At the r2SCAN+rVV10 level, a surface N atom (bonded to 2 H and Si, and to Si of the adsorbate; 0.9 Å below the adsorbate-free surface's top heavy atom) beside intact adsorbed SiF4 on amorphous Si3N4 surface with 4.3 NH2 and 4.3 NH groups per nm² (adsorbate coverage of 0.86 per nm²) (remark: one small patch, and a learned potential made the glass; the surface is metastable, as it has a lower form; at best metastable, as a reacted form is lower) shows a bond length N-H of 1.02 Å, a bond length N-Si of 1.83 Å and a bond length N-Si (to the adsorbate) of 2.02 Å.